Calculated properties

Crystal & Theory & Remark & Result \\
\hline
individual Ti adatom on Cu(110) at +1.5% (tensile) in-plane biaxial strain & DFT-PBEsol & not checked against measurements; the adatom is metastable, as it's lower once it enters or rearranges the surface & hopping diffusion barrier in the easiest direction 0.127 eV; hopping diffusion barrier in the second easiest direction 1.627 eV; barrier for exchange with a surface atom 0.171 eV \\
Co/Cl/Si(100)-(2×1) (single Co adatom, one Cl per dimer atom) & rev-vdW-DF2 & the same calculation in r2SCAN+rVV10 missed its lab check on barriers; it lies within the top layers, so is no ordinary adatom; the saddle lies beneath the surface; functionals disagree on its spin & hopping diffusion barrier in the easiest direction 1.110 eV \\
Sb_1 on Ru(10-10) & RPBE & the same calculation in r2SCAN+rVV10 missed its lab check on barriers; the program warned about an electronic state; the slab's magnetism may be an artefact & hopping diffusion barrier in the easiest direction 0.366 eV; hopping diffusion barrier in the second easiest direction 1.018 eV \\
Ru/ML-WSe$_2$ (single adatom) at 1.5% biaxial tension & r2SCAN+rVV10 & this method missed its lab check on barriers & hopping diffusion barrier in the easiest direction 1.019 eV \\